First-principles data

monoclinic La2ZnPdO6 in P2_1/c by r2SCAN -> cell volume per atom 12.5 Å³/atom
MgCd2Te3 in Cc by GW (G0W0@HSE06) -> calculated band gap Eg 2.66 eV